HSE06 hybrid DFT gives S$_\text{i}$ diffusion in β-Ga$_{2}$O$_{3}$ (path: the lowest for long-range travel along one line, charge +2) (remark: a rival form or path lies close; not checked against measurements) a ΔP$_{min}$, lowest principal value of the transition-state elastic dipole tensor less the orientational average of the ground-state one (P > 0 for expansion) of -14.7 eV, a ΔP$_{2}$ (ΔP$_{1}$ ≤ ΔP$_{2}$ ≤ ΔP$_{3}$), principal values of the saddle-point elastic dipole minus the orientation-averaged ground-state dipole, positive = expansive of -1.7 eV and a largest eigenvalue of ΔP$_{ij}$ = P$_{ij}$(saddle) − ⟨P$_{ij}$(ground state)⟩ averaged over orientations (positive for lattice expansion) of 3.8 eV.
GGA-PBEsol predicts that vacancy-assisted diffusion of substitutional Al on Rh sites in face-centered cubic Rh (path: the lowest for long-range travel) (remark: a rival form or path lies close; this method missed its lab check) has a ΔP$_{min}$, lowest principal value of the transition-state elastic dipole tensor less the orientational average of the ground-state one (P > 0 for expansion) of -0.3 eV, a ΔP$_{2}$ (ΔP$_{1}$ ≤ ΔP$_{2}$ ≤ ΔP$_{3}$), principal values of the saddle-point elastic dipole minus the orientation-averaged ground-state dipole, positive = expansive of -0.2 eV and a largest eigenvalue of ΔP$_{ij}$ = P$_{ij}$(saddle) − ⟨P$_{ij}$(ground state)⟩ averaged over orientations (positive for lattice expansion) of 11.2 eV.
HSE06 hybrid DFT gives F$_\text{i}$ diffusion in periclase (MgO) (path: the lowest for long-range travel, charge +1) (remark: not checked against measurements) a ΔP$_{min}$, lowest principal value of the transition-state elastic dipole tensor less the orientational average of the ground-state one (P > 0 for expansion) of -6.7 eV, a ΔP$_{2}$ (ΔP$_{1}$ ≤ ΔP$_{2}$ ≤ ΔP$_{3}$), principal values of the saddle-point elastic dipole minus the orientation-averaged ground-state dipole, positive = expansive of 1.0 eV and a largest eigenvalue of ΔP$_{ij}$ = P$_{ij}$(saddle) − ⟨P$_{ij}$(ground state)⟩ averaged over orientations (positive for lattice expansion) of 8.6 eV.
r2SCAN meta-GGA predicts that H migration by the interstitial mechanism in monoclinic ZrO2 (space group P21/c) (path: the lowest for long-range travel within one plane, charge +1) (remark: a rival form or path lies close; not checked against measurements) has a ΔP$_{min}$, lowest principal value of the transition-state elastic dipole tensor less the orientational average of the ground-state one (P > 0 for expansion) of -3.9 eV, a ΔP$_{2}$ (ΔP$_{1}$ ≤ ΔP$_{2}$ ≤ ΔP$_{3}$), principal values of the saddle-point elastic dipole minus the orientation-averaged ground-state dipole, positive = expansive of 1.9 eV and a largest eigenvalue of ΔP$_{ij}$ = P$_{ij}$(saddle) − ⟨P$_{ij}$(ground state)⟩ averaged over orientations (positive for lattice expansion) of 6.6 eV.
HSE06 hybrid DFT predicts that P migration by the interstitial mechanism in wurtzite AlN (space group P63mc) (path: the lowest for long-range travel, charge -1) (remark: not checked against measurements) has a ΔP$_{min}$, lowest principal value of the transition-state elastic dipole tensor less the orientational average of the ground-state one (P > 0 for expansion) of -5.3 eV, a ΔP$_{2}$ (ΔP$_{1}$ ≤ ΔP$_{2}$ ≤ ΔP$_{3}$), principal values of the saddle-point elastic dipole minus the orientation-averaged ground-state dipole, positive = expansive of -5.1 eV and a largest eigenvalue of ΔP$_{ij}$ = P$_{ij}$(saddle) − ⟨P$_{ij}$(ground state)⟩ averaged over orientations (positive for lattice expansion) of 12.9 eV.
GGA-PBEsol gives Na$_\text{i}$ diffusion in cubic Y$_{2}$O$_{3}$ (space group Ia$\bar{3}$, cubic) (path: the lowest for long-range travel, charge +1) (remark: a rival form or path lies close; not checked against measurements) a ΔP$_{min}$, lowest principal value of the transition-state elastic dipole tensor less the orientational average of the ground-state one (P > 0 for expansion) of -3.2 eV, a ΔP$_{2}$ (ΔP$_{1}$ ≤ ΔP$_{2}$ ≤ ΔP$_{3}$), principal values of the saddle-point elastic dipole minus the orientation-averaged ground-state dipole, positive = expansive of 6.1 eV and a largest eigenvalue of ΔP$_{ij}$ = P$_{ij}$(saddle) − ⟨P$_{ij}$(ground state)⟩ averaged over orientations (positive for lattice expansion) of 7.2 eV.
r2SCAN meta-GGA predicts that H migration by the interstitial mechanism in diamond cubic Si (space group Fd-3m) (path: the lowest for long-range travel, charge -1) (remark: this method missed its lab check) has a ΔP$_{min}$, lowest principal value of the transition-state elastic dipole tensor less the orientational average of the ground-state one (P > 0 for expansion) of -6.4 eV, a ΔP$_{2}$ (ΔP$_{1}$ ≤ ΔP$_{2}$ ≤ ΔP$_{3}$), principal values of the saddle-point elastic dipole minus the orientation-averaged ground-state dipole, positive = expansive of 2.3 eV and a largest eigenvalue of ΔP$_{ij}$ = P$_{ij}$(saddle) − ⟨P$_{ij}$(ground state)⟩ averaged over orientations (positive for lattice expansion) of 2.3 eV.
r2SCAN meta-GGA gives Ta migration by the interstitial mechanism in zinc-blende SiGe (space group F-43m) (an ordered alloy, path: the lowest for long-range travel, charge +1) (remark: not checked against measurements) a ΔP$_{min}$, lowest principal value of the transition-state elastic dipole tensor less the orientational average of the ground-state one (P > 0 for expansion) of 4.2 eV, a ΔP$_{2}$ (ΔP$_{1}$ ≤ ΔP$_{2}$ ≤ ΔP$_{3}$), principal values of the saddle-point elastic dipole minus the orientation-averaged ground-state dipole, positive = expansive of 4.7 eV and a largest eigenvalue of ΔP$_{ij}$ = P$_{ij}$(saddle) − ⟨P$_{ij}$(ground state)⟩ averaged over orientations (positive for lattice expansion) of 14.0 eV.
HSE06 hybrid DFT predicts that La$_\text{i}$ diffusion in CuAu-I ordered InGaAs$_{2}$ (space group P$\bar{4}$m2, tetragonal) (an ordered alloy, path: the lowest for long-range travel within one plane, charge +3) (remark: a rival form or path lies close; not checked against measurements) has a ΔP$_{min}$, lowest principal value of the transition-state elastic dipole tensor less the orientational average of the ground-state one (P > 0 for expansion) of -2.2 eV, a ΔP$_{2}$ (ΔP$_{1}$ ≤ ΔP$_{2}$ ≤ ΔP$_{3}$), principal values of the saddle-point elastic dipole minus the orientation-averaged ground-state dipole, positive = expansive of -0.1 eV and a largest eigenvalue of ΔP$_{ij}$ = P$_{ij}$(saddle) − ⟨P$_{ij}$(ground state)⟩ averaged over orientations (positive for lattice expansion) of 5.5 eV.
HSE06 hybrid DFT gives vacancy-assisted diffusion of substitutional O on C sites in 3C-SiC (space group F$\bar{4}$3m, cubic) (path: the lowest for long-range travel, charge +2) (remark: a rival form or path lies close; not checked against measurements) a ΔP$_{min}$, lowest principal value of the transition-state elastic dipole tensor less the orientational average of the ground-state one (P > 0 for expansion) of -14.5 eV, a ΔP$_{2}$ (ΔP$_{1}$ ≤ ΔP$_{2}$ ≤ ΔP$_{3}$), principal values of the saddle-point elastic dipole minus the orientation-averaged ground-state dipole, positive = expansive of 14.9 eV and a largest eigenvalue of ΔP$_{ij}$ = P$_{ij}$(saddle) − ⟨P$_{ij}$(ground state)⟩ averaged over orientations (positive for lattice expansion) of 19.5 eV.
GGA-PBEsol predicts that Na$_\text{i}$ diffusion in corundum (Al$_{2}$O$_{3}$) (path: the lowest for long-range travel within one plane, charge +1) (remark: not checked against measurements) has a ΔP$_{min}$, lowest principal value of the transition-state elastic dipole tensor less the orientational average of the ground-state one (P > 0 for expansion) of 2.1 eV, a ΔP$_{2}$ (ΔP$_{1}$ ≤ ΔP$_{2}$ ≤ ΔP$_{3}$), principal values of the saddle-point elastic dipole minus the orientation-averaged ground-state dipole, positive = expansive of 3.6 eV and a largest eigenvalue of ΔP$_{ij}$ = P$_{ij}$(saddle) − ⟨P$_{ij}$(ground state)⟩ averaged over orientations (positive for lattice expansion) of 18.4 eV.
r2SCAN meta-GGA predicts that F$_\text{i}$ diffusion in CaF2-type NiSi$_{2}$ (path: the lowest for long-range travel) (remark: not checked against measurements) has a ΔP$_{min}$, lowest principal value of the transition-state elastic dipole tensor less the orientational average of the ground-state one (P > 0 for expansion) of -3.4 eV, a ΔP$_{2}$ (ΔP$_{1}$ ≤ ΔP$_{2}$ ≤ ΔP$_{3}$), principal values of the saddle-point elastic dipole minus the orientation-averaged ground-state dipole, positive = expansive of 9.4 eV and a largest eigenvalue of ΔP$_{ij}$ = P$_{ij}$(saddle) − ⟨P$_{ij}$(ground state)⟩ averaged over orientations (positive for lattice expansion) of 14.9 eV.
r2SCAN meta-GGA gives B migration by the vacancy mechanism in fluorite-type CoSi2 (space group Fm-3m) (path: the lowest for long-range travel, on Si's site, paired with a vacancy of Si) (remark: a rival form or path lies close; not checked against measurements) a ΔP$_{min}$, lowest principal value of the transition-state elastic dipole tensor less the orientational average of the ground-state one (P > 0 for expansion) of -3.7 eV, a ΔP$_{2}$ (ΔP$_{1}$ ≤ ΔP$_{2}$ ≤ ΔP$_{3}$), principal values of the saddle-point elastic dipole minus the orientation-averaged ground-state dipole, positive = expansive of -1.2 eV and a largest eigenvalue of ΔP$_{ij}$ = P$_{ij}$(saddle) − ⟨P$_{ij}$(ground state)⟩ averaged over orientations (positive for lattice expansion) of 14.8 eV.
GGA-PBEsol predicts that As$_\text{i}$ diffusion in α-quartz SiO$_{2}$ (space group P3$_{2}$21, trigonal) (path: the lowest for long-range travel along one line, charge -1) (remark: a rival form or path lies close; depends on the cell's size; not checked against measurements) has a ΔP$_{min}$, lowest principal value of the transition-state elastic dipole tensor less the orientational average of the ground-state one (P > 0 for expansion) of -7.0 eV, a ΔP$_{2}$ (ΔP$_{1}$ ≤ ΔP$_{2}$ ≤ ΔP$_{3}$), principal values of the saddle-point elastic dipole minus the orientation-averaged ground-state dipole, positive = expansive of -1.6 eV and a largest eigenvalue of ΔP$_{ij}$ = P$_{ij}$(saddle) − ⟨P$_{ij}$(ground state)⟩ averaged over orientations (positive for lattice expansion) of 8.4 eV.
GGA-PBEsol gives vacancy-assisted diffusion of substitutional Mn on Co sites in hcp Co (path: the lowest for long-range travel) (remark: a rival form or path lies close; a doubtful electronic state; the same calculation in RPBE missed its lab check) a ΔP$_{min}$, lowest principal value of the transition-state elastic dipole tensor less the orientational average of the ground-state one (P > 0 for expansion) of -0.1 eV, a ΔP$_{2}$ (ΔP$_{1}$ ≤ ΔP$_{2}$ ≤ ΔP$_{3}$), principal values of the saddle-point elastic dipole minus the orientation-averaged ground-state dipole, positive = expansive of 8.4 eV and a largest eigenvalue of ΔP$_{ij}$ = P$_{ij}$(saddle) − ⟨P$_{ij}$(ground state)⟩ averaged over orientations (positive for lattice expansion) of 8.6 eV.
RPBE gives H$_\text{i}$ diffusion in bcc Nb (path: the lowest for long-range travel) (remark: an unconfirmed saddle; the same calculation in PBEsol missed its lab check) a ΔP$_{min}$, lowest principal value of the transition-state elastic dipole tensor less the orientational average of the ground-state one (P > 0 for expansion) of -1.5 eV, a ΔP$_{2}$ (ΔP$_{1}$ ≤ ΔP$_{2}$ ≤ ΔP$_{3}$), principal values of the saddle-point elastic dipole minus the orientation-averaged ground-state dipole, positive = expansive of -0.1 eV and a largest eigenvalue of ΔP$_{ij}$ = P$_{ij}$(saddle) − ⟨P$_{ij}$(ground state)⟩ averaged over orientations (positive for lattice expansion) of 1.8 eV.
GGA-PBEsol predicts that vacancy-assisted diffusion of substitutional In on Ir sites in fcc Ir (space group Fm$\bar{3}$m, cubic) (path: the lowest for long-range travel) (remark: this method missed its lab check) has a ΔP$_{min}$, lowest principal value of the transition-state elastic dipole tensor less the orientational average of the ground-state one (P > 0 for expansion) of -3.0 eV, a ΔP$_{2}$ (ΔP$_{1}$ ≤ ΔP$_{2}$ ≤ ΔP$_{3}$), principal values of the saddle-point elastic dipole minus the orientation-averaged ground-state dipole, positive = expansive of 6.0 eV and a largest eigenvalue of ΔP$_{ij}$ = P$_{ij}$(saddle) − ⟨P$_{ij}$(ground state)⟩ averaged over orientations (positive for lattice expansion) of 20.9 eV.
HSE06 hybrid DFT gives Cr migration by the interstitial mechanism in diamond-cubic Ge (space group Fd-3m) (path: the lowest for long-range travel, charge +1) (remark: the same calculation in r2SCAN missed its lab check) a ΔP$_{min}$, lowest principal value of the transition-state elastic dipole tensor less the orientational average of the ground-state one (P > 0 for expansion) of 0.1 eV, a ΔP$_{2}$ (ΔP$_{1}$ ≤ ΔP$_{2}$ ≤ ΔP$_{3}$), principal values of the saddle-point elastic dipole minus the orientation-averaged ground-state dipole, positive = expansive of 3.4 eV and a largest eigenvalue of ΔP$_{ij}$ = P$_{ij}$(saddle) − ⟨P$_{ij}$(ground state)⟩ averaged over orientations (positive for lattice expansion) of 3.4 eV.
r2SCAN meta-GGA predicts that H$_\text{i}$ diffusion in rock salt TaC (space group Fm$\bar{3}$m, cubic) (path: the lowest for long-range travel) (remark: not checked against measurements) has a ΔP$_{min}$, lowest principal value of the transition-state elastic dipole tensor less the orientational average of the ground-state one (P > 0 for expansion) of -1.9 eV, a ΔP$_{2}$ (ΔP$_{1}$ ≤ ΔP$_{2}$ ≤ ΔP$_{3}$), principal values of the saddle-point elastic dipole minus the orientation-averaged ground-state dipole, positive = expansive of -1.9 eV and a largest eigenvalue of ΔP$_{ij}$ = P$_{ij}$(saddle) − ⟨P$_{ij}$(ground state)⟩ averaged over orientations (positive for lattice expansion) of -1.6 eV.
r2SCAN meta-GGA gives H$_\text{i}$ diffusion in C (space group Fd$\bar{3}$m, cubic) (path: the lowest for long-range travel, charge +1) (remark: this method missed its lab check) a ΔP$_{min}$, lowest principal value of the transition-state elastic dipole tensor less the orientational average of the ground-state one (P > 0 for expansion) of -5.5 eV, a ΔP$_{2}$ (ΔP$_{1}$ ≤ ΔP$_{2}$ ≤ ΔP$_{3}$), principal values of the saddle-point elastic dipole minus the orientation-averaged ground-state dipole, positive = expansive of -3.1 eV and a largest eigenvalue of ΔP$_{ij}$ = P$_{ij}$(saddle) − ⟨P$_{ij}$(ground state)⟩ averaged over orientations (positive for lattice expansion) of -0.9 eV.
HSE06 hybrid DFT gives Pt$_\text{i}$ diffusion in HfZrO$_{4}$ (space group Pc, monoclinic) (an ordered alloy, path: the lowest for long-range travel along one line, charge +2) (remark: a rival form or path lies close; not checked against measurements) a ΔP$_{min}$, lowest principal value of the transition-state elastic dipole tensor less the orientational average of the ground-state one (P > 0 for expansion) of -14.3 eV, a ΔP$_{2}$ (ΔP$_{1}$ ≤ ΔP$_{2}$ ≤ ΔP$_{3}$), principal values of the saddle-point elastic dipole minus the orientation-averaged ground-state dipole, positive = expansive of 5.8 eV and a largest eigenvalue of ΔP$_{ij}$ = P$_{ij}$(saddle) − ⟨P$_{ij}$(ground state)⟩ averaged over orientations (positive for lattice expansion) of 26.5 eV.
HSE06 hybrid DFT gives Mo migration by the interstitial mechanism in HfO2 (space group Pca21) (path: the lowest for long-range travel along one line, charge +2) (remark: a change of spin could lower the barrier; a rival form or path lies close; not checked against measurements) a ΔP$_{min}$, lowest principal value of the transition-state elastic dipole tensor less the orientational average of the ground-state one (P > 0 for expansion) of -16.6 eV, a ΔP$_{2}$ (ΔP$_{1}$ ≤ ΔP$_{2}$ ≤ ΔP$_{3}$), principal values of the saddle-point elastic dipole minus the orientation-averaged ground-state dipole, positive = expansive of 6.4 eV and a largest eigenvalue of ΔP$_{ij}$ = P$_{ij}$(saddle) − ⟨P$_{ij}$(ground state)⟩ averaged over orientations (positive for lattice expansion) of 11.6 eV.
r2SCAN meta-GGA gives vacancy-assisted diffusion of substitutional F on O sites in rutile GeO$_{2}$ (space group P4$_{2}$/mnm, tetragonal) (path: the lowest for long-range travel along one line, charge +3) (remark: the pair may not be bound; a rival form or path lies close; not checked against measurements) a ΔP$_{min}$, lowest principal value of the transition-state elastic dipole tensor less the orientational average of the ground-state one (P > 0 for expansion) of -8.9 eV, a ΔP$_{2}$ (ΔP$_{1}$ ≤ ΔP$_{2}$ ≤ ΔP$_{3}$), principal values of the saddle-point elastic dipole minus the orientation-averaged ground-state dipole, positive = expansive of 7.5 eV and a largest eigenvalue of ΔP$_{ij}$ = P$_{ij}$(saddle) − ⟨P$_{ij}$(ground state)⟩ averaged over orientations (positive for lattice expansion) of 15.2 eV.
r2SCAN meta-GGA predicts that Ag migration by the vacancy mechanism in hcp Ru (space group P63/mmc) (path: the lowest for long-range travel, on Ru's site, paired with a vacancy of Ru) (remark: a rival form or path lies close; the same calculation in PBEsol missed its lab check) has a ΔP$_{min}$, lowest principal value of the transition-state elastic dipole tensor less the orientational average of the ground-state one (P > 0 for expansion) of -0.1 eV, a ΔP$_{2}$ (ΔP$_{1}$ ≤ ΔP$_{2}$ ≤ ΔP$_{3}$), principal values of the saddle-point elastic dipole minus the orientation-averaged ground-state dipole, positive = expansive of 2.6 eV and a largest eigenvalue of ΔP$_{ij}$ = P$_{ij}$(saddle) − ⟨P$_{ij}$(ground state)⟩ averaged over orientations (positive for lattice expansion) of 14.4 eV.
GGA-PBEsol gives vacancy-assisted diffusion of substitutional Si on Ti sites in anatase (TiO$_{2}$) (path: the lowest for long-range travel along one line, charge -4) (remark: a rival form or path lies close; not checked against measurements) a ΔP$_{min}$, lowest principal value of the transition-state elastic dipole tensor less the orientational average of the ground-state one (P > 0 for expansion) of -5.7 eV, a ΔP$_{2}$ (ΔP$_{1}$ ≤ ΔP$_{2}$ ≤ ΔP$_{3}$), principal values of the saddle-point elastic dipole minus the orientation-averaged ground-state dipole, positive = expansive of -5.3 eV and a largest eigenvalue of ΔP$_{ij}$ = P$_{ij}$(saddle) − ⟨P$_{ij}$(ground state)⟩ averaged over orientations (positive for lattice expansion) of 9.4 eV.
r2SCAN meta-GGA gives vacancy-assisted diffusion of substitutional Al on B sites in cubic BN (path: the lowest for long-range travel, charge -3) (remark: a rival form or path lies close; not checked against measurements) a ΔP$_{min}$, lowest principal value of the transition-state elastic dipole tensor less the orientational average of the ground-state one (P > 0 for expansion) of -7.9 eV, a ΔP$_{2}$ (ΔP$_{1}$ ≤ ΔP$_{2}$ ≤ ΔP$_{3}$), principal values of the saddle-point elastic dipole minus the orientation-averaged ground-state dipole, positive = expansive of -4.5 eV and a largest eigenvalue of ΔP$_{ij}$ = P$_{ij}$(saddle) − ⟨P$_{ij}$(ground state)⟩ averaged over orientations (positive for lattice expansion) of 14.8 eV.
r2SCAN meta-GGA gives P$_\text{i}$ diffusion in sphalerite (ZnS) (path: the lowest for long-range travel, charge -1) (remark: a rival form or path lies close; not checked against measurements) a ΔP$_{min}$, lowest principal value of the transition-state elastic dipole tensor less the orientational average of the ground-state one (P > 0 for expansion) of -5.8 eV, a ΔP$_{2}$ (ΔP$_{1}$ ≤ ΔP$_{2}$ ≤ ΔP$_{3}$), principal values of the saddle-point elastic dipole minus the orientation-averaged ground-state dipole, positive = expansive of 1.9 eV and a largest eigenvalue of ΔP$_{ij}$ = P$_{ij}$(saddle) − ⟨P$_{ij}$(ground state)⟩ averaged over orientations (positive for lattice expansion) of 4.6 eV.
GGA-PBEsol gives Mg migration by the vacancy mechanism in Ta (space group Im-3m) (path: the lowest for long-range travel, on Ta's site, paired with a vacancy of Ta) (remark: a rival form or path lies close; this method missed its lab check) a ΔP$_{min}$, lowest principal value of the transition-state elastic dipole tensor less the orientational average of the ground-state one (P > 0 for expansion) of -3.6 eV, a ΔP$_{2}$ (ΔP$_{1}$ ≤ ΔP$_{2}$ ≤ ΔP$_{3}$), principal values of the saddle-point elastic dipole minus the orientation-averaged ground-state dipole, positive = expansive of 1.7 eV and a largest eigenvalue of ΔP$_{ij}$ = P$_{ij}$(saddle) − ⟨P$_{ij}$(ground state)⟩ averaged over orientations (positive for lattice expansion) of 3.5 eV.
HSE06 hybrid DFT gives H$_\text{i}$ diffusion in beta-Si$_{3}$N$_{4}$ (path: the lowest for long-range travel along one line, charge -1) (remark: not checked against measurements) a ΔP$_{min}$, lowest principal value of the transition-state elastic dipole tensor less the orientational average of the ground-state one (P > 0 for expansion) of -13.8 eV, a ΔP$_{2}$ (ΔP$_{1}$ ≤ ΔP$_{2}$ ≤ ΔP$_{3}$), principal values of the saddle-point elastic dipole minus the orientation-averaged ground-state dipole, positive = expansive of -8.2 eV and a largest eigenvalue of ΔP$_{ij}$ = P$_{ij}$(saddle) − ⟨P$_{ij}$(ground state)⟩ averaged over orientations (positive for lattice expansion) of 0.8 eV.
r2SCAN meta-GGA predicts that H$_\text{i}$ diffusion in fcc Ag (path: the lowest for long-range travel) (remark: a rival form or path lies close; the same calculation in PBEsol missed its lab check) has a ΔP$_{min}$, lowest principal value of the transition-state elastic dipole tensor less the orientational average of the ground-state one (P > 0 for expansion) of 0.5 eV, a ΔP$_{2}$ (ΔP$_{1}$ ≤ ΔP$_{2}$ ≤ ΔP$_{3}$), principal values of the saddle-point elastic dipole minus the orientation-averaged ground-state dipole, positive = expansive of 1.7 eV and a largest eigenvalue of ΔP$_{ij}$ = P$_{ij}$(saddle) − ⟨P$_{ij}$(ground state)⟩ averaged over orientations (positive for lattice expansion) of 1.7 eV.
HSE06 hybrid DFT predicts that Li migration by the interstitial mechanism in wurtzite ZnO (space group P63mc) (path: the lowest for long-range travel along one line, charge +1) (remark: a rival form or path lies close; not checked against measurements) has a ΔP$_{min}$, lowest principal value of the transition-state elastic dipole tensor less the orientational average of the ground-state one (P > 0 for expansion) of -1.5 eV, a ΔP$_{2}$ (ΔP$_{1}$ ≤ ΔP$_{2}$ ≤ ΔP$_{3}$), principal values of the saddle-point elastic dipole minus the orientation-averaged ground-state dipole, positive = expansive of 2.0 eV and a largest eigenvalue of ΔP$_{ij}$ = P$_{ij}$(saddle) − ⟨P$_{ij}$(ground state)⟩ averaged over orientations (positive for lattice expansion) of 2.0 eV.
HSE06 hybrid DFT gives Al$_\text{i}$ diffusion in zinc blende GaP (space group F$\bar{4}$3m, cubic) (path: the lowest for long-range travel, charge +3) (remark: not checked against measurements) a ΔP$_{min}$, lowest principal value of the transition-state elastic dipole tensor less the orientational average of the ground-state one (P > 0 for expansion) of -1.6 eV, a ΔP$_{2}$ (ΔP$_{1}$ ≤ ΔP$_{2}$ ≤ ΔP$_{3}$), principal values of the saddle-point elastic dipole minus the orientation-averaged ground-state dipole, positive = expansive of 0.8 eV and a largest eigenvalue of ΔP$_{ij}$ = P$_{ij}$(saddle) − ⟨P$_{ij}$(ground state)⟩ averaged over orientations (positive for lattice expansion) of 0.8 eV.